rutile GeO<sub>2</sub>, osmium-on-germanium substitution, net spin 3 μB at charge +1 and 2 μB at charge 0
functional: HSE06 + one-dimensional multiphonon theory
remark: the spin is unsure; other routes probably dominate; such values missed their lab check badly, and real capture can be far faster
direct MPE hole capture cross section at 150 K (initial charge 0): 5.3e-23 cm²
direct MPE hole capture cross section at 450 K (initial charge 0): 9.3e-23 cm²
direct multiphonon rate coefficient for hole capture at T = 300 K into the defect with initial charge q = 0: 6e-16 cm³/s
E<sub>a</sub> of the hole-capture cross-section σ<sub>p</sub>(T) around 300 K (initial charge state q = 0): 0.02 eV